Calculated properties

Q: What does DFT (r2SCAN) give for F bound to the C vacancy in hafnium carbide [Fm-3m, #225] (F adjacent to 6 Hf)?
A: The Bader charge of F is -0.88 e and the Bader volume of F is 10.6 Å³.

Q: What does r²SCAN on r²SCAN+rVV10 geometries give for an F atom (bonded to C, and to Al of the surface) of intact adsorbed CH2F2 on Al2O3(0001) (α phase, clean surface) (0.73 nm⁻² coverage)?
A: The Bader charge of F (ground state) is -0.70 e, the Bader charge of F (with the core hole, counting its charge) is 0.02 e and the adsorbate's gain of Bader electrons with the core hole (which overstates the charge transfer) is 0.13.

Q: What does r²SCAN on r²SCAN+rVV10 geometries give for an F atom (bonded to W, and to Al of the surface; one of 3 alike) of intact adsorbed WF6 on adsorbate-free Al(111) (0.91 nm⁻² coverage) (remark: partly dissociated, with a bond stretched by over 18%; at best metastable, as a reacted form is lower)?
A: The Bader charge of F (ground state) is -0.86 e, the Bader charge of F (with the core hole, counting its charge) is -0.12 e, the adsorbate's gain of Bader electrons with the core hole (which overstates the charge transfer) is 0.58 and the range of the initial-state F 1s shifts over the like atoms (highest less lowest) is 0.60 eV.

Q: What does r²SCAN on r²SCAN+rVV10 geometries give for an F atom (bonded to C; one of 2 alike) of intact adsorbed CF3 on clean TiN(100) slab (0.86 nm⁻² coverage) (remark: the hole is probably overscreened in this small cell)?
A: The Bader charge of F (with the core hole, counting its charge) is 0.01 e and the adsorbate's gain of Bader electrons with the core hole (which overstates the charge transfer) is 0.36.